We ran r²SCAN on V_O–Cl complex near the a-HfO2/a-In2O3 interface (1.0 Å into the amorphous HfO2 from interface 1) (remark: one site in one model; a lower structure may be missing; includes a wider rearrangement of the stack; not checked against measurements) and found that its binding energy with respect to atomic Cl (positive = exothermic binding) at E_F = E_V of amorphous In2O3 is 1.89 eV.
When V_O–Cl complex near the a-Al2O3/a-InGaZnO4 interface (2.4 Å into the amorphous InGaZnO4 from interface 1) is calculated with HISS (remark: one site in one model; not checked against measurements), the binding energy with respect to atomic Cl (positive = exothermic binding), q = +1 → +1 is 4.15 eV and the binding energy of Cl relative to a free Cl atom (positive if bound), Fermi level at the CBM of amorphous InGaZnO4 is 3.53 eV.
We ran HSE06 on V_O–Cl complex near the a-SiO2/a-InGaZnO4 interface (0.7 Å into the amorphous InGaZnO4 from interface 2) (remark: one site in one model; a lower structure may be missing; not checked against measurements) and found that its binding energy with respect to atomic Cl (positive = exothermic binding) at E_F = E_V of amorphous InGaZnO4 is -0.34 eV, its energy released on binding a free Cl atom, with the Fermi level at mid-gap of amorphous InGaZnO4 is 0.97 eV and its binding energy of Cl relative to a free Cl atom (positive if bound), Fermi level at the CBM of amorphous InGaZnO4 is 2.28 eV.
We ran HISS on a Si dangling bond (backed by three O) with added Cl near the interface of nitrided SiO2 on Si(001) (5.9 Å into the amorphous SiO2 from interface 1) (remark: one site in one model; the site was built around H, so may be tight; a lower structure may be missing; not checked against measurements) and found that its binding energy with respect to atomic Cl (positive = exothermic binding), q = 0 → 0 is 3.76 eV, its dissociation energy to release a free Cl atom with the Fermi level at the VBM of Si (positive if bound) is 3.37 eV, its binding energy relative to an isolated Cl atom with the Fermi level at Si midgap (positive = bound) is 3.76 eV and its dissociation energy to release a free Cl atom with the Fermi level at the CBM of Si (positive if bound) is 3.76 eV.
When a V_O–Cl complex near the a-Al2O3/bixbyite In2O3(001) interface (0.1 Å into the amorphous Al2O3 from interface 1) is calculated with r²SCAN (remark: one site in one model; a nearby site is lower; a lower state of another sort isn't counted; a lower structure may be missing; not checked against measurements), the energy gained by binding a free Cl atom with the Fermi level at the top of the valence band of bixbyite In2O3 is 0.36 eV, the BE w.r.t. free Cl atom (positive = bound, midgap E_F in bixbyite In2O3) is 1.20 eV and the energy gain on capture of a neutral Cl atom from vacuum (Fermi level at the CBM of In2O3 in the bixbyite structure, positive if exothermic) is 2.03 eV.